Calculated properties

[DFT-HSE06] zinc-blende InP (F-43m), N on P's site next to O on P's site, charge 0, spin 1/2, about Cs symmetry, nucleus: P with 4 In at 2.55 to 2.63 Å, 2.63 Å from the atom with the most spin, mean of 2 alike (remark: the isotropic part lacks core polarization): ³¹P A-tensor principal component of least magnitude = 152 MHz, intermediate-magnitude principal value of the ³¹P hyperfine tensor = 155 MHz, ³¹P principal hyperfine coupling constant (largest in magnitude) = 217 MHz
[DFT-HSE06] zinc-blende GaP (F-43m), Si on Ga's site next to a vacancy of P, charge -1, spin 1/2, about C1 symmetry, nucleus: P with 4 Ga at 2.35 to 2.40 Å, 2.4 Å from the atom with the most spin, mean of 2 alike (remark: a lower, rearranged state exists; the isotropic part lacks core polarization): ³¹P A-tensor principal component of least magnitude = 86.9 MHz, intermediate-magnitude principal value of the ³¹P hyperfine tensor = 89.1 MHz, ³¹P principal hyperfine coupling constant (largest in magnitude) = 124 MHz
[DFT-HSE06] hafnon (hafnium silicate), P–B complex (P(Si)–B(Si)), charge +1, spin 1/2, about Cs symmetry, nucleus: P with 4 O at 1.54 Å, part of the defect, 5.03 Å from the atom with the most spin (remark: the isotropic part lacks core polarization): ³¹P A-tensor principal component of least magnitude = -0.27 MHz, intermediate-magnitude principal value of the ³¹P hyperfine tensor = -0.34 MHz, ³¹P principal hyperfine coupling constant (largest in magnitude) = 0.45 MHz